{"formula": "monoclinic Ga2In3Mg", "sg": "C2/m, #12", "xc": "DFT (r2SCAN)", "formation energy from the elements [eV atom⁻¹]": -0.01}